First-principles data

Task: estimate the DFT-HSE06 result for C on O's site next to Ca on Hf's site in monoclinic HfO2 (P21/c) (charge -1, spin 1/2, on the O site with 3 Hf at a mean 2.08 Å, about C1 symmetry).
Answer: net spin on all the C atoms 0.72 electrons, net spin on all the Ca atoms 0.00 electrons, net spin on all the Hf atoms 0.07 electrons and net spin on all the O atoms 0.21 electrons

Q: What does DFT-HSE06 give for tungsten at a substitutional site (WC) in C (Fd-3m, #227) (net charge 0, total spin 1, approximate point group Td)?
A: The net spin on all the C atoms is 0.65 electrons and the net spin on all the W atoms is 1.35 electrons.

Task: estimate the DD-PBE0 on HSE06 geometries result for silicon-site iridium (IrSi) in 4H-SiC (polytype: 4H, charge: -1, electron spin: 1, site: hexagonal Si, symmetry: ~Cs) (remark: the ground state is unsure).
Answer: net spin on all the C atoms 0.78 electrons, net spin on all the Ir atoms 0.78 electrons and net spin on all the Si atoms 0.44 electrons